[r2SCAN] a-In–Ga–Zn–O with cation ratio In:Ga:Zn = 4:2:3, O atom (bonded to 2 In, 1 Ga and 1 Zn; 3.96 Å from the defect) at an O vacancy holding one H (charge +1; as H on metal; the missing O was bonded to 2 In and 1 Zn; nearest metals In at 2.0 Å, Zn at 2.1 Å, In at 2.1 Å, Ga at 3.5 Å and In at 3.5 Å) (remark: not checked against measurements; a learned potential made the glass; without the cell's charged background, about 0.2 eV higher per unit of positive charge; with the core hole its sign may differ): initial-state O 1s binding-energy shift (relative to its element's mean in the defect-free film) = 0.74 eV, initial-state O 1s binding-energy shift (relative to the same atom without the defect) = 0.02 eV
[r2SCAN] amorphous InGaZnO4 (a-InGaZnO4), O atom (bonded to 2 In and 1 Ga; 3.43 Å from the defect) at interstitial H (charge -1; as H on metal; nearest metals In at 1.9 Å, In at 2.0 Å, Ga at 3.2 Å, Ga at 3.3 Å and Ga at 3.4 Å) (remark: not checked against measurements; a learned potential made the glass; usually not the lowest form at this charge; includes a lasting rearrangement of the glass; without the cell's charged background, about 0.2 eV higher per unit of positive charge; with the core hole its sign may differ): initial-state O 1s binding-energy shift (relative to its element's mean in the defect-free film) = -0.28 eV, initial-state O 1s binding-energy shift (relative to the same atom without the defect) = 0.10 eV
[r2SCAN] amorphous In-Ga-Zn oxide (In:Ga:Zn = 4:1:1), O atom (bonded to 2 In and 2 Zn; to 2 In, 1 Ga and 1 Zn without the defect; 2.80 Å from the defect) at an O vacancy holding one H (charge -1; as H on metal; the missing O was bonded to 2 In, 1 Ga and 1 Zn; nearest metals Zn at 1.8 Å, In at 1.8 Å, Zn at 2.5 Å, In at 2.7 Å and In at 3.5 Å) (remark: not checked against measurements; a learned potential made the glass; it may ionize in a larger cell; metals trap two of the electrons, and in HSE06 such forms are almost never as stable as charge +1; without the cell's charged background, about 0.2 eV higher per unit of positive charge; with the core hole its sign may differ): initial-state O 1s binding-energy shift (relative to its element's mean in the defect-free film) = -0.42 eV, initial-state O 1s binding-energy shift (relative to the same atom without the defect) = -0.35 eV
[r2SCAN] a-InZnO (In:Zn = 1:1), O atom (bonded to 2 In and 2 Zn; 3.40 Å from the defect) at interstitial H (charge -1; as a hydroxyl; nearest metals In at 2.7 Å, In at 2.7 Å, In at 2.9 Å, In at 3.1 Å and Zn at 3.1 Å) (remark: not checked against measurements; a learned potential made the glass; it may ionize in a larger cell; metals trap two of the electrons, and in HSE06 such forms are almost never as stable as charge +1; includes a lasting rearrangement of the glass; without the cell's charged background, about 0.2 eV higher per unit of positive charge; with the core hole its sign may differ): initial-state O 1s binding-energy shift (relative to its element's mean in the defect-free film) = 0.10 eV, initial-state O 1s binding-energy shift (relative to the same atom without the defect) = 0.15 eV
[r2SCAN] a-InGaO (In:Ga = 1:1), O atom (bonded to 3 In and 1 Ga; to 2 In and 1 Ga without the defect; 3.84 Å from the defect) at an O vacancy (charge 0; the missing O was bonded to 1 In and 2 Ga; nearest metals Ga at 1.7 Å, Ga at 1.7 Å, In at 2.5 Å, In at 2.9 Å and Ga at 3.2 Å) (remark: not checked against measurements; a learned potential made the glass; with the core hole its sign may differ): initial-state O 1s binding-energy shift (relative to its element's mean in the defect-free film) = 0.04 eV, initial-state O 1s binding-energy shift (relative to the same atom without the defect) = 0.27 eV
[r2SCAN] amorphous In-Ga-Zn oxide (In:Ga:Zn = 1:2:1), O atom (bonded to 2 In and 2 Ga; to 1 In and 2 Ga without the defect; 3.10 Å from the defect) at an O vacancy holding one H (charge +1; as H on metal; the missing O was bonded to 1 In and 2 Ga; nearest metals Ga at 1.9 Å, In at 2.0 Å, Ga at 2.9 Å, In at 3.1 Å and Zn at 3.3 Å) (remark: not checked against measurements; a learned potential made the glass; includes a lasting rearrangement of the glass; without the cell's charged background, about 0.2 eV higher per unit of positive charge; with the core hole its sign may differ): initial-state O 1s binding-energy shift (relative to its element's mean in the defect-free film) = 0.58 eV, initial-state O 1s binding-energy shift (relative to the same atom without the defect) = 0.36 eV
[r2SCAN] amorphous In-Ga-Zn oxide (In:Ga:Zn = 5:1:6), O atom (bonded to 1 Ga and 3 Zn; 3.40 Å from the defect) at interstitial H (charge -1; as H on metal; nearest metals Zn at 1.6 Å, In at 2.0 Å, Zn at 3.0 Å, Ga at 3.1 Å and Zn at 3.2 Å) (remark: not checked against measurements; a learned potential made the glass; usually not the lowest form at this charge; without the cell's charged background, about 0.2 eV higher per unit of positive charge; with the core hole its sign may differ): initial-state O 1s binding-energy shift (relative to its element's mean in the defect-free film) = 0.20 eV, initial-state O 1s binding-energy shift (relative to the same atom without the defect) = -0.08 eV
[r2SCAN] a-In–Ga–Zn–O with cation ratio In:Ga:Zn = 3:1:1, O atom (bonded to 3 In; to 4 In without the defect; 2.91 Å from the defect) at interstitial H (charge -1; as H on metal; nearest metals In at 2.0 Å, In at 2.0 Å, In at 2.8 Å, In at 2.9 Å and In at 3.0 Å) (remark: not checked against measurements; a learned potential made the glass; usually not the lowest form at this charge; includes a lasting rearrangement of the glass; without the cell's charged background, about 0.2 eV higher per unit of positive charge; with the core hole its sign may differ): initial-state O 1s binding-energy shift (relative to its element's mean in the defect-free film) = -0.37 eV, initial-state O 1s binding-energy shift (relative to the same atom without the defect) = -0.41 eV